First-principles data

r2SCAN+D3(BJ) gives CdAt2 (P-3m1) a hole mass (harmonic mean over directions) of 0.557 m_e. DFT (PBEsol) gives Ba6O5F (C2/m) (remark: without LO-TO splitting) a highest zone-center phonon of 331 cm⁻¹. PET-OMat-S (machine-learned potential) gives an Ag1 Cu1 Mg4(100) slab (I422) (13.0 Å thick layer) a surface energy of 0.89 J/m². hybrid DFT (HSE06) predicts that C2 Sc2 Ta1 (C2/c) has a theoretical band gap of 0.00 eV. PBEsol+D3(BJ) gives a Cu1 Te2 Zn1(11-20) slab (P3m1) (8.3 Å thick layer) a work function of 5.27 eV. DFT-LDA gives Cd1 Sn1 Te2 (P4/mmm) a volume of 27.8 Å³ per atom. DFT (PBEsol) gives a neutral gold vacancy (site 1 of 2) in Au3 Nb13 (Pmmm) (supercell size: 32 atoms, chemical potential limit: Nb-rich) a formation energy of 3.36 eV. DFT (r2SCAN) predicts that a tellurium dopant on a selenium site (next to 3 Mo) in Mo3 Nb1 S4 Se4 (Pmm2) (site fraction 1/8) has a density of states within about 0.4 eV of the Fermi level of 0.317 states/eV per atom. DFT (r2SCAN) predicts that a cobalt dopant on a silicon site in B20 RuSi (site fraction 1/16) has a lattice constant a of 4.702 Å, a mean distance from the doped site to its 13 nearest neighbours of 2.692 Å and a change in volume per atom of -0.202 %. DFT (r2SCAN) predicts that As1 Ni2 P1 Yb1 (Fmm2) has a bulk modulus of 122 GPa. MS-B86bl gives a neutral indium vacancy (5-fold site) in Ca1 In7 Pd2 (I4/mmm) (relative to the pure elements, supercell of 30 atoms) (remark: doubtful: it includes the strain energy of another functional's geometry) a formation energy of 1.25 eV. WC predicts that a Ge1 O2(100) slab (Pna21) (5.2 Å thick layer) has a theoretical band gap of 3.67 eV. Measurements on bulk Ge1 O2 (amorphous) find an optical gap of 5.63 eV. PBEsol+DMFT predicts that a sheet of Cr1 O5 P1 (P4/n) (thickness 1 layer) has a largest lasting moment of a d shell in the paramagnet of 1.046 μB and a largest instantaneous moment of a d shell of 1.809 μB. HSE12 predicts that C5 Nb2 W1 Zr2 (Cm) has a density of states within about 0.4 eV of the Fermi level of 0.212 states/eV per atom. r2SCAN+rVV10 gives a C1 Fe2 Sc2 Sn2(010) slab (C2/m) (6.7 Å thick layer) a work function of 4.00 eV. PET-MAD-S 1.6 (machine-learned potential) gives Ge1 Pt1 Sn1 (F-43m) a shear modulus (Hill average) of 20.27 GPa, a Young's modulus (Hill average) of 56.66 GPa, an elastic constant C11 of 131.2 GPa, an elastic constant C12 of 72.90 GPa, an elastic constant C44 of 15.84 GPa and a Poisson's ratio (Hill average) of 0.398. DFT (r2SCAN) gives a sulfur dopant on a nitrogen site in Al3 N1 Zr5 (P63/mcm) (site fraction 1/4) a density of states within about 0.4 eV of the Fermi level of 0.665 states/eV per atom. r2SCAN+rVV10 gives a sheet of Bi3 Se4 (R-3m) (number of layers: 2) a density of states within about 0.2 eV of the Fermi level of 0.347 states/eV per atom. DFT (PBEsol) predicts that a lead dopant on a gallium site (site 4 of 4) in ordered In0.125Ga0.5Al0.375Sb (R3m) (site fraction 1/16) has a substitution energy of 1.08 eV. DFT (PBEsol) predicts that an ordered Hf0.5Zr0.5NbN2(11-20) slab (P3m1) (7.6 Å thick layer) has a density of states within about 0.2 eV of the Fermi level of 0.694 states/eV per atom. DFT (r2SCAN) gives a sulfur dopant on an oxygen site in zircon-type ZrSiO4 (site fraction 1/32) (remark: doubtful: the cell isn't fully relaxed) a theoretical widest gap near the Fermi level of 4.161 eV and a theoretical gap between filled and empty levels of 4.161 eV. Measurements on undoped ZrSiO4 (body-centred tetragonal, I41/amd) find a band gap of 6.5 eV (approximate experimental value). BEEF-vdW gives Rh1 V1 (Cmmm) (remark: doubtful: it includes the strain energy of another functional's geometry) a formation energy of -0.36 eV per atom. DFT (r2SCAN) gives Al1 Nb2 V3 (P63/mmc) a volume of 15.2 Å³ per atom. hybrid DFT (HSE06) predicts that a neutral Co vacancy (14-fold site) in FeCoAl (P3m1) (36-atom cell, from the pure elements) (remark: doubtful: it includes the strain energy of another functional's geometry) has a formation energy of 1.05 eV.